First-principles data

* ZrO₂ (polar orthorhombic, Pca2_1) co-doped with Y on 3.12% and Gd on 3.12% of cation sites, with charge-compensating vacancies on 1.56% of the O sublattice, fully relaxed, one Zr₃₀YGdO₆₃ SQS, uniform shift-across (SA) switching path through Pbcm, O passing through the cation planes: r2SCAN+rVV10 (remark: 4f levels left out) volume per cation site (at the transition state) 33.50 Å³, theoretical band gap (at the transition state) 3.64 eV
* H_i in a-Sn-Zn-O (Sn:Zn = 1:1), independent structural model 4 with 155 atoms: r2SCAN (remark: a learned potential made the glass; not checked against measurements; the RPA puts such levels lower in energy) transition level below conduction band (+1/-1, between each charge's most stable site, counting only the hydride at -1) -1.19 eV, transition level below conduction band (+1/-1, between each charge's most stable site) -0.77 eV
* Si0.5Ge0.5(100)-(2×1), with one F on each dimer atom, etch step F2(g) → F (on a further Si) + F (on the site's own Si), with the surface's Ge-Si and Si-Ge parted (the first reaction of F2 near the Si-Si back bond of (*Ge)(*Si)SiF2; once the site has reacted with 1 F2), at a site with one Si that starts bonded to F at 1.59, F at 1.59, Si at 2.34 and Ge at 2.38 Å, 1.22 nm² cell: HSE06-D3(BJ)//r2SCAN+rVV10 (remark: r2SCAN+rVV10 missed its lab check on barriers; another bond may react more easily; one random arrangement of the alloy; the saddle may be that of another motion) activation barrier (from the adsorbed state) 0.05 eV, transition-state energy (relative to the separated reactants) 0.04 eV, reverse barrier 6.94 eV, overall barrier (largest rise from any state to a later one) 0.05 eV
* amorphous InGaZnO_x (In/Ga/Zn molar ratio 1/1/2), O atom (of a hydroxyl; neighbours Zn at 1.90 Å (which has 4 O), Zn at 2.06 Å (4 O), In at 2.32 Å (6 O); H at 1.008 Å; 1.01 Å from the defect) at interstitial H (charge +1; as a hydroxyl; nearest metals Zn at 2.4 Å, Zn at 2.6 Å, Zn at 2.8 Å, Ga at 2.9 Å and In at 3.0 Å): LAK with a full core hole on r2SCAN geometries (remark: such values missed their lab check; a learned potential made the glass; includes a lasting rearrangement of the glass) shift of the onset of the O K-edge absorption (relative to the same atom without the defect) 2.33 eV, shift of the centroid of the O K-edge absorption (relative to the same atom without the defect) 1.08 eV